Relaxed structures from a DFT study of these cases:
- a layer of atomic O on the Ru(10-10) surface; 14.4 O atoms/nm²
- subsurface interstitial O under the Ru(10-10) surface
- inward diffusion of O at the Ru(10-10) surface
- outward diffusion of O at the Ru(10-10) surface
- the transition state for diffusion of O into the Ru(10-10) surface

They can include metastable forms, forms that only their symmetry keeps from distorting, and reference structures, such as a clean host or a free molecule. Many lattices were held, and may come from another functional. Learned potentials proposed many of the starting structures, and made any amorphous part.

A slab (10 O and 60 Ru atoms), relaxed in rev-vdW-DF2 with the first 18 atoms held:
70
Lattice="8.127 0 0 0 8.5463 0 0 0 23.7" pbc="T T F"
Ru 1.355 1.068 5.5
Ru 4.064 1.068 5.5
Ru 6.772 1.068 5.5
Ru 1.355 5.341 5.5
Ru 4.064 5.341 5.5
Ru 6.772 5.341 5.5
Ru 0 3.205 6.282
Ru 2.709 3.205 6.282
Ru 5.418 3.205 6.282
Ru 0 7.478 6.282
Ru 2.709 7.478 6.282
Ru 5.418 7.478 6.282
Ru 0 1.068 7.846
Ru 2.709 1.068 7.846
Ru 5.418 1.068 7.846
Ru 0 5.341 7.846
Ru 2.709 5.341 7.846
Ru 5.418 5.341 7.846
Ru 1.356 3.205 8.594
Ru 4.063 3.204 8.595
Ru 6.771 3.207 8.594
Ru 1.352 7.478 8.601
Ru 4.064 7.478 8.606
Ru 6.776 7.476 8.595
Ru 1.354 1.066 10.183
Ru 4.065 1.065 10.186
Ru 6.772 1.06 10.173
Ru 1.356 5.346 10.175
Ru 4.062 5.347 10.176
Ru 6.772 5.351 10.176
Ru 0.002 3.208 10.945
Ru 2.708 3.208 10.959
Ru 5.423 3.206 10.954
Ru 0 7.48 10.993
Ru 2.714 7.474 10.972
Ru 5.409 7.474 10.98
Ru 0.002 1.074 12.519
Ru 2.694 1.07 12.527
Ru 5.413 1.061 12.519
Ru 5.432 5.337 12.545
Ru 8.125 5.336 12.544
Ru 2.697 5.342 12.563
Ru 1.35 3.198 13.284
Ru 4.068 3.176 13.256
Ru 6.776 3.191 13.263
Ru 1.321 7.502 13.28
Ru 4.063 7.517 13.323
Ru 6.785 7.503 13.352
Ru 4.09 5.264 14.816
Ru 1.334 5.407 14.846
Ru 6.792 5.375 14.799
Ru 1.286 1.01 14.914
Ru 4.164 1.12 14.902
Ru 6.786 1.065 14.972
O 3.391 7.09 15.221
Ru 2.662 3.195 15.613
Ru 5.502 3.238 15.614
Ru 0.03 3.26 15.638
Ru 5.313 7.354 15.871
Ru 8.013 7.368 15.861
O 2.718 1.054 16.352
O 0.016 1.437 16.439
O 5.424 1.426 16.443
O 4.054 4.267 16.568
O 1.375 4.405 16.586
O 6.803 4.394 16.575
Ru 2.434 7.696 16.917
O 6.645 7.342 17.154
O 4.138 7.356 17.49
O 0.912 7.181 17.594

A slab (10 O and 60 Ru atoms), relaxed in rev-vdW-DF2 with the first 18 atoms held:
70
Lattice="8.127 0 0 0 8.5463 0 0 0 23.7" pbc="T T F"
Ru 1.355 1.068 5.5
Ru 4.064 1.068 5.5
Ru 6.772 1.068 5.5
Ru 1.355 5.341 5.5
Ru 4.064 5.341 5.5
Ru 6.772 5.341 5.5
Ru 0 3.205 6.282
Ru 2.709 3.205 6.282
Ru 5.418 3.205 6.282
Ru 0 7.478 6.282
Ru 2.709 7.478 6.282
Ru 5.418 7.478 6.282
Ru 0 1.068 7.846
Ru 2.709 1.068 7.846
Ru 5.418 1.068 7.846
Ru 0 5.341 7.846
Ru 2.709 5.341 7.846
Ru 5.418 5.341 7.846
Ru 1.359 3.197 8.6
Ru 4.059 3.197 8.6
Ru 6.772 3.19 8.599
Ru 1.359 7.479 8.608
Ru 4.059 7.479 8.608
Ru 6.772 7.49 8.559
Ru 6.772 5.315 10.092
Ru 1.362 1.091 10.202
Ru 4.056 1.091 10.202
Ru 6.772 1.075 10.197
Ru 1.381 5.317 10.178
Ru 4.037 5.316 10.178
Ru 0.144 7.513 10.888
Ru 5.274 7.513 10.888
Ru 0.004 3.198 10.99
Ru 2.709 3.207 10.992
Ru 5.414 3.198 10.99
Ru 2.709 7.471 11.015
O 6.772 6.603 11.845
Ru 0 1.042 12.566
Ru 5.418 1.042 12.566
Ru 2.709 1.062 12.56
Ru 2.709 5.33 12.608
Ru 0.077 5.279 12.659
Ru 5.341 5.279 12.66
Ru 6.773 3.148 13.337
Ru 1.345 3.152 13.326
Ru 4.073 3.152 13.326
Ru 1.384 7.515 13.375
Ru 4.034 7.515 13.375
Ru 6.773 7.597 13.646
Ru 6.772 5.336 14.903
Ru 1.368 5.378 14.863
Ru 4.05 5.377 14.864
Ru 1.349 0.999 15.026
Ru 4.069 0.999 15.027
Ru 6.773 1.034 15.127
Ru 0.037 3.226 15.667
Ru 2.709 3.231 15.684
Ru 5.381 3.225 15.667
Ru 2.71 7.358 15.902
Ru 5.481 7.331 15.957
Ru 8.064 7.33 15.957
O 0.032 1.418 16.526
O 2.709 1.399 16.479
O 5.387 1.418 16.527
O 6.773 4.287 16.625
O 1.368 4.366 16.617
O 4.05 4.365 16.618
O 1.368 7.192 17.248
O 4.051 7.193 17.249
O 6.773 7.158 17.362

A slab (10 O and 60 Ru atoms), relaxed in rev-vdW-DF2 with the first 18 atoms held:
70
Lattice="8.127 0 0 0 8.5463 0 0 0 23.7" pbc="T T F"
Ru 1.355 1.068 5.5
Ru 4.064 1.068 5.5
Ru 6.772 1.068 5.5
Ru 1.355 5.341 5.5
Ru 4.064 5.341 5.5
Ru 6.772 5.341 5.5
Ru 0 3.205 6.282
Ru 2.709 3.205 6.282
Ru 5.418 3.205 6.282
Ru 0 7.478 6.282
Ru 2.709 7.478 6.282
Ru 5.418 7.478 6.282
Ru 0 1.068 7.846
Ru 2.709 1.068 7.846
Ru 5.418 1.068 7.846
Ru 0 5.341 7.846
Ru 2.709 5.341 7.846
Ru 5.418 5.341 7.846
Ru 1.357 3.209 8.596
Ru 4.061 3.209 8.596
Ru 6.772 3.201 8.596
Ru 1.355 7.478 8.607
Ru 4.063 7.479 8.607
Ru 6.772 7.477 8.6
Ru 1.357 1.063 10.182
Ru 4.061 1.063 10.182
Ru 6.772 1.061 10.179
Ru 6.772 5.347 10.163
Ru 1.353 5.353 10.184
Ru 4.065 5.353 10.184
Ru 0.001 3.202 10.947
Ru 5.416 3.202 10.947
Ru 2.709 3.207 10.969
Ru 0.003 7.479 10.97
Ru 2.709 7.471 10.994
Ru 5.414 7.479 10.97
Ru 0.014 1.095 12.512
Ru 2.709 1.064 12.524
Ru 5.404 1.095 12.512
Ru 0.066 5.279 12.524
Ru 5.351 5.279 12.524
Ru 2.709 5.358 12.597
Ru 6.772 3.15 13.328
Ru 1.368 3.184 13.282
Ru 4.05 3.183 13.282
Ru 6.773 7.654 13.331
Ru 1.348 7.529 13.355
Ru 4.07 7.529 13.356
O 6.772 5.739 13.812
Ru 1.384 1.099 14.938
Ru 4.032 1.099 14.938
Ru 1.332 5.385 14.871
Ru 4.084 5.385 14.872
Ru 6.771 1.015 14.962
Ru 2.707 3.293 15.646
Ru 5.438 3.226 15.7
Ru 8.106 3.226 15.701
Ru 6.771 5.452 15.766
Ru 2.707 7.406 15.853
Ru 0.13 7.504 15.89
Ru 5.283 7.503 15.891
O 0.003 1.266 16.419
O 5.413 1.266 16.42
O 2.708 1.46 16.433
O 1.343 4.361 16.615
O 4.072 4.359 16.615
O 6.771 3.951 17.029
O 6.771 6.847 17.119
O 1.395 7.29 17.258
O 4.019 7.291 17.259
